DFT results

When orthorhombic Ti<sub>2</sub>HfSnS<sub>8</sub> (titanium hafnium tin sulfide) in C222 is calculated with PBE0 (remark: doubtful: it includes the strain energy of another functional's geometry), the energy of mixing ΔE<sub>mix</sub> (reference states: TiSnS<sub>4</sub> and TiHfS<sub>4</sub>, both in space group I-4m2) is 2.731 meV/atom.